Computed values

When HfZrNi4Cu6 [Immm] is calculated with HSE, the theoretical band gap is 0.00 eV.